Simulation summary

With r2SCAN on HSE06 geometries, we obtain for Al-site Mo (MoAl) in AlN (charge +2, spin 1/2, about Cs symmetry, nucleus: Al with 4 N at 1.85 to 1.95 Å, 3.17 Å from the atom with the most spin, mean of 2 alike) (remark: the isotropic part lacks core polarization) an isotropic ²⁷Al hyperfine coupling a of 18.2 MHz and an axial ²⁷Al hyperfine coupling b (A∥ = a + 2b) of 1.63 MHz.